Within DFT-r2SCAN, Al2Sc8CsN3Te2 in P4/mmm is found to have a shear modulus of elasticity of 44 GPa and a Young's modulus (Y) of 105 GPa.
NaZr8TaC8Sb2 in P3m1 was studied in DFT-r2SCAN, where its enthalpy of formation equals -0.9 eV atom⁻¹.
MgBePtO4 in Pnma was studied in DFT-r2SCAN, where its computed VBM–CBM gap equals 2.8 eV.
Y11PdW12O48 in Pm was studied in r²SCAN+U, where its crystal density equals 7.19 g/cm^3 and its energy relative to competing phases equals 109 meV per atom.
Within HSE06+D3, RbNaLiCuTe2 in P3m1 is found to have a computed VBM–CBM gap of 2.2 eV.
Within DFT-r2SCAN, InTiB in P-6m2 is found to have a magnetic moment per atom of 0.0 μB/atom.
Within DFT-r2SCAN, a neutral vacancy on the Cu sublattice in Al7GaCu4Ni4 in P4mm (Cu-rich chemical potentials) is found to have a formation enthalpy of 0.4 eV.
Within DFT-r2SCAN, InAlTe2 in I4/mcm is found to have a crystal density of 5.26 g/cm^3, an energy relative to competing phases of 9 meV per atom and a cohesive energy of the solid of 3.10 eV atom⁻¹.